## wurtzite AlN (P63mc, #186), complex formed by the N self-interstitial and interstitial H, charge -1, spin 1/2, about Cs symmetry, nucleus: Al with 5 N at 1.92 to 1.99 Å, 1.94 Å from the atom with the most spin, mean of 2 alike
DD-PBE0 on HSE06 geometries results
remark: this charge is never the stable one; the isotropic part lacks core polarization
²⁷Al isotropic hyperfine coupling constant: -26.3 MHz
axial hyperfine coupling constant b of ²⁷Al with A∥ = a + 2b: 2.38 MHz